DFT results

Task: estimate the r2SCAN meta-GGA result for zinc-blende BeS in F-43m.
Answer: dω/dP of the highest-frequency phonon 8.6 cm-1/GPa, γ$_i$ of the highest-frequency mode 1.49, min. Grüneisen γ (modes ≥ 50 cm-1) 1.49 and B 97 GPa
As measured, BeS (F-43m) has a bulk modulus of 105 GPa.

Task: estimate the r2SCAN meta-GGA result for the scandium iron carbide ScFeC$_2$ in No. 129.
Answer: dω/dP of the highest-frequency phonon 3.9 cm-1/GPa, γ$_i$ of the highest-frequency mode 0.54, min. Grüneisen γ (modes ≥ 50 cm-1) 0.51 and B 177 GPa

Q: What does r2SCAN+U give for the magnesium nickel oxide Mg$_3$NiO$_4$ in No. 65?
A: The dω/dP of the highest-frequency phonon is 4.0 cm-1/GPa, the γ$_i$ of the highest-frequency mode is 1.20, the min. Grüneisen γ (modes ≥ 50 cm-1) is 1.01 and the B is 178 GPa.

Q: What does r2SCAN meta-GGA give for ZrMn$_6$Sn$_6$ intermetallic in No. 191?
A: The dω/dP of the highest-frequency phonon is 6.1 cm-1/GPa, the γ$_i$ of the highest-frequency mode is 1.54, the min. Grüneisen γ (modes ≥ 50 cm-1) is 0.3 and the B is 68 GPa.

Q: What does r2SCAN+U give for MnVF5 in C2/c?
A: The dω/dP of the highest-frequency phonon is 8.4 cm-1/GPa, the γ$_i$ of the highest-frequency mode is 1.21 and the B is 87 GPa.

Task: estimate the r2SCAN meta-GGA result for the sodium tantalum oxide NaTa$_3$O$_8$ in No. 72.
Answer: dω/dP of the highest-frequency phonon 5.4 cm-1/GPa, γ$_i$ of the highest-frequency mode 1.32 and B 213 GPa

Q: What does r2SCAN meta-GGA give for mayenite electride (Ca$_6$Al$_7$O$_{16}$)?
A: The dω/dP of the highest-frequency phonon is 8.5 cm-1/GPa, the γ$_i$ of the highest-frequency mode is 0.96, the min. Grüneisen γ (modes ≥ 50 cm-1) is -2.8 and the B is 105 GPa.

Task: estimate the r2SCAN meta-GGA result for the niobium selenide Nb$_2$Se$_3$ in No. 11.
Answer: dω/dP of the highest-frequency phonon 3.4 cm-1/GPa, γ$_i$ of the highest-frequency mode 0.75, min. Grüneisen γ (modes ≥ 50 cm-1) 0.33 and B 68 GPa

Task: estimate the r2SCAN meta-GGA result for Y6TaO12 in R-3 (remark: In frozen waves, with the same functional and other k-points, the mode nearest to the one at 87 cm⁻¹ lies at 117, so that frequency is doubtful).
Answer: dω/dP of the highest-frequency phonon 5.2 cm-1/GPa, γ$_i$ of the highest-frequency mode 1.12, min. Grüneisen γ (modes ≥ 50 cm-1) 1.03 and B 163 GPa

Q: What does r2SCAN meta-GGA give for chalcopyrite copper gallium sulfide?
A: The dω/dP of the highest-frequency phonon is 6.2 cm-1/GPa, the γ$_i$ of the highest-frequency mode is 1.47, the min. Grüneisen γ (modes ≥ 50 cm-1) is 0.0 and the B is 86 GPa.
Experimentally, it has a bulk modulus of 94 GPa (chalcopyrite).

Task: estimate the r2SCAN meta-GGA result for post-perovskite CaPtO$_3$.
Answer: dω/dP of the highest-frequency phonon 6.1 cm-1/GPa, γ$_i$ of the highest-frequency mode 1.52, min. Grüneisen γ (modes ≥ 50 cm-1) 0.73 and B 168 GPa

Task: estimate the r2SCAN meta-GGA result for Pt5InSi in P4/mmm.
Answer: dω/dP of the highest-frequency phonon 3.4 cm-1/GPa, γ$_i$ of the highest-frequency mode 2.03, min. Grüneisen γ (modes ≥ 50 cm-1) 2.03 and B 221 GPa